DFT results

Crystal; Space group; System; Method; Remark; Result
fluorite-type platinum dialuminide; Fm-3m; uniaxial strain ε = -1.2% along [111]; SevenNet-l3i5 (machine-learned potential); -; frequency of the lowest Γ-point optical mode (negative values denote imaginary frequencies) 194.3 1/cm
LiScAlBiO6; R3; -1.5% uniaxial strain along [1-100]; HSE06; -; calculated lowest direct band-gap energy E_dir 2.812 eV
Pt2IrAg; Pmmm; -; GGA-PBEsol; -; "electronic density of states near the Fermi level (within about 0.2 eV) 1.275 states/eV per atom; mean carrier speed at the Fermi energy 2.646 10⁵ m/s; Voigt–Reuss–Hill shear modulus 85.01 GPa; modulus of elasticity (Hill average) 229.1 GPa; free-carrier plasma energy averaged over all directions 5.225 eV; mean ρ_0 × λ over crystal directions 7.627 10⁻¹⁶ Ω m²"
Ag2HgGeTe4; I-4; -; GGA-PBEsol; -; E_f -0.1 eV/atom
trigonal Ga3Sb2; P-3m1; -; rev-vdW-DF2; doubtful: it includes the strain energy of another functional's geometry; E_f 0.0 eV/atom
tetragonal CaPtLi2; P4/mmm; lattice fixed to that of CaPtAu2; BLYP; -; "electronic density of states near the Fermi level (within about 0.2 eV) 0.359 states/eV per atom; free-carrier plasma energy averaged over all directions 4.122 eV; basal-plane Drude plasma energy ħω_p 3.665 eV; free-carrier plasma energy in the c direction 4.909 eV; mean ρ_0 × λ over crystal directions 18.99 10⁻¹⁶ Ω m²; ρλ perpendicular to the c-axis 25.39 10⁻¹⁶ Ω m²"
tetragonal LiAg3I4; I-42m; -; GFN1-xTB (tight binding); -; conduction-band effective mass 0.37 m_0
trigonal CsK2I3; P-3m1; -; PET-OMAD-S (machine-learned potential); without LO-TO splitting; highest phonon wavenumber at q = 0 (without LO–TO splitting) 114 1/cm